formula & space group & case & experimental value & theory & result \\
\hline
YSb3Se6 & P21/m & point defect Na_Y & - & the study of a defect in HSE06 (with r²SCAN+rVV10's lattice and size correction) & EA − E_VBM of the defect (HSE06) 0.17 eV; deepest defect transition level measured from the nearer of the VBM and CBM (HSE06) 0.17 eV \\
Li2Pb2S3 & R-3m & (01-12) surface & - & r²SCAN+rVV10 & surface formation energy 0.49 J m-2 \\
(101) CaAu3Sn2 surface & C2/m & - & - & r2SCAN meta-GGA & E_vac − EF 4.37 eV \\
K2GeTe4 & P21/c & - & K2GeTe4 (monoclinic): density = 4.23 g/cm³ (directly measured) & r²SCAN+rVV10 & mass density 4.26 g/cm3; ΔE vs. competing phases 5 meV/atom; cohesion energy 2.92 eV/atom \\